Ta6/Al(111), lowest heaped or upright form | r2SCAN+rVV10 | shortest Ta-Ta distance within the cluster: 2.55 Å | shortest distance to a surface Al atom: 2.58 Å | net Hirshfeld spin moment on the cluster: 0.0 μB | adhesion energy against the free cluster frozen in this shape (positive if bound): 13.74 eV
amorphous In-Ga-Zn oxide (In:Ga:Zn = 3:2:1), O atom (bonded to 2 In and 1 Ga; to 3 In and 1 Ga without the defect; 3.09 Å from the defect) at interstitial H (charge -1; as a hydroxyl; nearest metals Zn at 2.6 Å, Ga at 2.6 Å, In at 2.8 Å, Ga at 2.9 Å and Zn at 3.3 Å) | r2SCAN (remark: such values missed their lab check; a learned potential made the glass; metals trap two of the electrons, and in HSE06 such forms are almost never as stable as charge +1; includes a lasting rearrangement of the glass) | quadrupole coupling C_Q of ¹⁷O: 3.46 MHz | field-gradient asymmetry η: 0.47
SiClCH3* fragmentation step giving CH3* + SiCl* on an Ir(111) slab | harmonic transition-state theory on rev-vdW-DF2 (remark: this method missed its lab check on barriers) | log10 of the forward rate constant in s⁻¹ (200 °C): 5.9 | log10 of the forward rate constant in s⁻¹ (300 °C): 7.0 | log10 of the forward rate constant in s⁻¹ (400 °C): 7.8 | log10 of the backward rate constant in s⁻¹ (300 °C, per site at unit coverages): 6.3
amorphous ternary oxide containing indium and gallium in a mole ratio of 1 to 2, O atom (bonded to 2 In and 1 Ga; to 2 In and 2 Ga without the defect; 1.59 Å from the defect) at interstitial H (charge +1; as a hydroxyl; nearest metals Ga at 2.4 Å, Ga at 2.5 Å, In at 2.6 Å, In at 2.9 Å and In at 3.1 Å) | HSE06 on r2SCAN geometries (remark: such values missed their lab check; a learned potential made the glass; the sign means little, as η is near 1) | quadrupole coupling C_Q of ¹⁷O: -3.68 MHz